formula, space group, theory, modulus of rigidity [GPa], modulus of elasticity [GPa]
cubic ZnMg6C3, Ia-3, DFT-r2SCAN, 29, 77
cubic Sc4As3Se, Pm-3m, DFT-r2SCAN, 64, 156
MgGeP2, I-42d, DFT-r2SCAN, 35, 90
tetragonal CuSrAsH, P4/nmm, r²SCAN+rVV10, 32, 80
triclinic VPt2CuO7, P-1, r²SCAN+U, 73, 192
monoclinic Nb3LiO8, P21/c, DFT-r2SCAN, 61, 154
trigonal VTi4B4C3, P-3m1, DFT-r2SCAN, 223, 522
Ruddlesden-Popper RuBa2O4, -, DFT-r2SCAN, 58, 149
rhombohedral LuScPdB3C3Bi, R3, DFT-r2SCAN, 61, 155
tetragonal B5CN4, I-4m2, DFT-r2SCAN, 368, 828
tetragonal AlZnHgCuTe4, I-4, r²SCAN+rVV10, 22, 58
hexagonal KGeSb, P63mc, r²SCAN+rVV10, 20, 49